| Compound | Space group | Case | Method | Near-Fermi-level density of states (DOS, window half-width ≈ 0.4 eV) [states/eV per atom] |
|---|---|---|---|---|
| CrCuAl | P4/nmm | Cd incorporated on the Al sublattice (Cd_Al), 1-in-8 replacement | HISS | 0.206 |